crystal & space group & functional & result \\
\hline
tetragonal ordered SrZr$_{0.5}$Ti$_{0.5}$N$_{2}$ & P4/nmm & r2SCAN & formation energy -1.58 eV/atom \\
tetragonal KMgAs & P4/nmm & r2SCAN & electronic permittivity by r2SCAN 5.85 \\
(101)-oriented tetragonal Ti$_{3}$VReNiO surface & I4$_{1}$md & r2SCAN & surface energy 2.42 J/m2 \\
monoclinic (NH$_{4}$)$_{8}$(ClO$_{4}$)(IO$_{4}$)$_{7}$ & C2 & HSE06+D3 & magnetic moment 0.00 μB/atom \\
Mg2Hf3Se8 & P213 & r2SCAN+rVV10 & formation energy -1.48 eV/atom \\
SbAs3 & Cm & r2SCAN+rVV10 & formation energy 0.02 eV/atom \\
(11$\bar{2}$0)-oriented rhombohedral CaSnSeS surface & R3m & r2SCAN+rVV10 & surface energy 0.69 J/m2 \\
Cd2SiO4 & Pnma & HISS & computed band gap by HISS 4.30 eV; computed excess of the least direct gap over the band gap by HISS 0.00 eV \\